At the r²SCAN+rVV10 level, Cs3AsTe3 (C2/m) shows a ΔEf of -0.89 eV/atom.

At the r²SCAN+rVV10 level, Sn2TlCs2Br7 (#139) shows a ΔEf of -1.23 eV/atom.

At the r²SCAN+rVV10 level, Ba2ErCl7 (P21/c) shows a ΔEf of -2.92 eV/atom.

According to DFT (r2SCAN), Rh14NiMg (#123) has a ΔEf of -0.04 eV/atom.

According to DFT (r2SCAN), RuCr3Nb2 (#194) has a ΔEf of 0.04 eV/atom.

At the DFT (r2SCAN) level, KGaH4 (potassium gallium hydride) (#62) shows a ΔEf of -0.26 eV/atom.

According to DFT (r2SCAN), Ti2Ta2Mo3 (C2/m) has a ΔEf of -0.13 eV/atom.

According to DFT (r2SCAN), Ni9Cr2Ti (#123) has a ΔEf of -0.13 eV/atom.

At the DFT (r2SCAN) level, Y2ScPt9 (P4/mmm) shows a ΔEf of -1.07 eV/atom.

According to DFT (r2SCAN), PuSc6O12 (#148) has a ΔEf of -3.60 eV/atom.

According to DFT (r2SCAN), SnAu2Pd8 (#12) has a ΔEf of -0.25 eV/atom.

At the DFT (r2SCAN) level, Sr13Ca3 (Amm2) shows a ΔEf of 0.01 eV/atom.

At the r²SCAN+U level, CoLa2GeO6 (#148) shows a ΔEf of -2.82 eV/atom.

At the r²SCAN+rVV10 level, SnY2Se4 (#63) shows a ΔEf of -1.67 eV/atom.

At the r²SCAN+U level, CrNa2RbF8 (#2) shows a ΔEf of -2.69 eV/atom.

According to r²SCAN+U, SnCrNaF6 (#163) has a ΔEf of -2.82 eV/atom.